Calculated properties

When Li₂Mo₃N₂S₄ [Cm] is calculated with r2SCAN+rVV10, the magnetic moment is 0.0 μ_B/atom. When Ni₅Zr₃Te₆ [P1] is calculated with r2SCAN+rVV10, the magnetic moment is 0.0 μ_B/atom.